formula & space group & system & expt. & functional & remark & electron affinity [eV] \\
\hline
Cr$_2$O$_3$ & Immm, #71 & (010) face, 7.7 Å thick film & Cr2O3 (R-3c): electron affinity 3.93 eV & SOGGA & not the ground state & 3.77 \\